Calculated properties

We ran DFT (r2SCAN) on InSSc₂ (R3m) and found that its phonon energy ħω below which 50% of the resistivity ρ(77 K) arises is 7.2 meV.